With a study of an altermagnet's splitting in HSE06 (with r2SCAN+U's k-mesh correction), we obtain for orthorhombic Mo1 O3 Y1 in Pnma, #62 (remark: from a coarse k-mesh) a mean AM spin splitting at the HSE06 level of 0.017 eV.

Experiment gives Co2MnSi (Fm-3m) an ordered moment of 3.6 μB (L21, for Mn) and a saturation magnetisation of 1.256 T (L21). With r²SCAN, we obtain for Heusler Co<sub>2</sub>MnSi in Fm-3m, #225 a max. atomic moment of 3.08 Bohr magnetons, a volume magnetization μ<sub>0M</sub> of 1.34 T, a modulus of the electron spin polarization P(E<sub>F</sub>) of 100 % and a ferromagnetic stabilization energy relative to the lowest competing magnetic order of 182 meV per magnetic atom.

With r²SCAN, we obtain for the orthorhombic Ni3 Rh13(122) surface in Amm2, #38 an E<sub>surf</sub> of 2.4 J/m^2.

Calculations on triclinic B1 Ba1 S3 in P1, #1 with r²SCAN yield a total magnetic moment per atom of 0.0 μ_B/atom.